Calculated properties

formula; functional; E − E(P41212) [meV/atom]
rutile-type SiO2; non-SCC DFTB (tight binding); 162.4